{"formula": "MgAg4Zn8", "sg": "Pmm2", "xc": "r2SCAN meta-GGA", "width of the energy range where the principal components of Re ε differ in sign [eV]": 0.00, "avg. Im ε_inter for λ from 800 to 2500 nm": 46}
{"formula": "Sr3Ca4", "sg": "Immm", "xc": "r2SCAN meta-GGA", "density of electronic states at ε_F [per eV per atom]": 1.07}
{"formula": "Sc4HfRu", "sg": "P4/mmm", "xc": "r2SCAN meta-GGA", "width of the energy range where the principal components of Re ε differ in sign [eV]": 0.00, "avg. Im ε_inter for λ from 800 to 2500 nm": 41}
{"formula": "MnSn2 (manganese distannide)", "sg": "I4/mcm", "xc": "r2SCAN meta-GGA", "plasma energy [eV]": 3.67, "RMS Fermi velocity [×10⁵ m/s]": 5.09, "product of resistivity and mean free path [×10⁻¹⁶ Ω m²]": 19.7, "ω_p,min [eV]": 3.28, "largest principal plasma frequency [eV]": 3.85, "product of resistivity and electron mean free path along the most favourable axis [×10⁻¹⁶ Ω m²]": 17.4}
{"formula": "C15H16Cl4S2Sn", "sg": "C2/c", "xc": "r²SCAN+rVV10", "occupation n_3p per S atom": 4.0, "occupation n_3p per Cl atom": 5.5, "occupied Cl 3p band center relative to the valence band maximum [eV]": -2.28}
{"formula": "NpPuBr6", "sg": "C2/m", "xc": "r²SCAN+rVV10", "heat of formation [eV per atom]": -1.9}
{"formula": "Zn2GeAs3", "sg": "Cc", "xc": "r2SCAN meta-GGA", "elastic modulus c46 [GPa]": -4.6}
{"formula": "Y4PdSeS2", "sg": "P2/m", "xc": "r2SCAN meta-GGA", "L* value": 68, "a* value": 1, "b* value": 5, "chroma in the CIE L*a*b* colour space": 5}
{"formula": "C13H17FO3S", "sg": "P21", "xc": "r²SCAN+rVV10", "electron DOS mass m_de [m_0]": 9.6, "conduction-band effective DOS at 300 K [cm⁻³]": 7.5e+20, "splitting between the lowest and second-lowest conduction bands [eV]": 0.00, "hole mass [m_0]": 11, "m_h* (DOS) [m_0]": 6.3, "N_v at 300 K [cm⁻³]": 4e+20}
{"formula": "Cs3YAc2Se6", "sg": "C2/m", "xc": "r²SCAN+rVV10", "occupation n_5p per Cs atom": 6.0, "occupied Cs 5p band center relative to the valence band maximum [eV]": -7.85, "occupation n_4d per Y atom": 1.7, "occupation n_6d per Ac atom": 1.8, "occupation n_5f per Ac atom": 0.5, "occupied Ac 5f band center relative to the valence band maximum [eV]": -2.01}
{"formula": "NiIrZnSn", "sg": "F-43m", "xc": "r2SCAN meta-GGA", "occupation n_3d per Ni atom": 9.0, "centre of gravity of the occupied Ni 3d states with respect to the Fermi energy [eV]": -1.88, "occupation n_5d per Ir atom": 8.4, "centre of gravity of the occupied Ir 5d states with respect to the Fermi energy [eV]": -3.11, "occupation n_3d per Zn atom": 10, "centre of gravity of the occupied Zn 3d states with respect to the Fermi energy [eV]": -7.76}
{"formula": "Ti2RhSn", "sg": "P4/mmm", "xc": "r2SCAN meta-GGA", "occupation n_5p per Sn atom": 3.1, "centre of gravity of the occupied Sn 5p states with respect to the Fermi energy [eV]": -3.56}
{"formula": "V2MoCr", "sg": "R-3m", "xc": "r2SCAN meta-GGA", "free-carrier plasma energy without interband screening [eV]": 5.19, "minimum Drude plasma frequency over polarization directions [eV]": 4.81, "lowest volume plasmon energy E_p [eV]": 10.82, "solar absorptance of an opaque sample [%]": 36, "visible transmittance T_vis at a film thickness of 10 nm [%]": 13, "width of the energy range where the principal components of Re ε differ in sign [eV]": 0.00}
{"formula": "LuNi2Be3", "sg": "P6/mmm", "xc": "r2SCAN meta-GGA", "reflectance at 450 nm [%]": 47, "reflectance at 550 nm [%]": 54, "reflectance at 633 nm [%]": 58, "reflectance at 650 nm [%]": 60}
{"formula": "PbGaSbO6", "sg": "P-31c", "xc": "r2SCAN meta-GGA", "valence-band separation E_v1 − E_v2 [eV]": 0.00}
{"formula": "Au2PtIn", "sg": "I-4m2", "xc": "r2SCAN meta-GGA", "mean atomic volume [Å3/atom]": 18}
{"formula": "AgCdF6", "sg": "P-1", "xc": "r²SCAN+SOC", "Ag orbital moment for magnetization along [−0.64 1 −0.63] [μB]": 0.005, "Ag orbital moment for magnetization along [1 −0.14 −0.83] [μB]": 0.071}
{"formula": "C23H16", "sg": "P-1", "xc": "r²SCAN+rVV10", "electron DOS mass m_de [m_0]": 3.9, "conduction-band effective DOS at 300 K [cm⁻³]": 1.9e+20, "splitting between the lowest and second-lowest conduction bands [eV]": 0.28, "hole mass [m_0]": 5.9, "m_h* (DOS) [m_0]": 4.9, "N_v at 300 K [cm⁻³]": 2.7e+20}
{"formula": "Rb2UO2Cl4·2H2O", "sg": "P-1", "xc": "r2SCAN meta-GGA", "occupation n_2p per O atom": 4.7, "occupied O 2p band center relative to the valence band maximum [eV]": -2.58, "occupation n_1s per H atom": 0.4, "occupied H 1s band center relative to the valence band maximum [eV]": -5.92, "occupation n_3p per Cl atom": 5.5, "occupied Cl 3p band center relative to the valence band maximum [eV]": -0.86}
{"formula": "Ca3Cu8Ga3", "sg": "C2/m", "xc": "r2SCAN meta-GGA", "mean Bader charge on calcium atoms [e]": 1.37, "mean Bader charge on copper atoms [e]": -0.43, "mean Bader charge on gallium atoms [e]": -0.23}
{"formula": "LaYAg2", "sg": "P4/mmm", "xc": "r2SCAN meta-GGA", "saturation magnetization [T]": 0.013, "P(E_F) [%]": 10}
{"formula": "LiTa3O8", "sg": "Pmma", "xc": "HSE06 hybrid DFT", "calculated energy gap [eV]": 3.9}
{"formula": "ZnPt12O16", "sg": "Fm-3", "xc": "r2SCAN meta-GGA", "heat of formation [eV per atom]": -0.6}
{"formula": "FeGe2 (iron digermanide)", "sg": "C2/m", "xc": "r2SCAN meta-GGA", "mean Bader charge on iron atoms [e]": 0.01, "mean Bader charge on germanium atoms [e]": 0.00}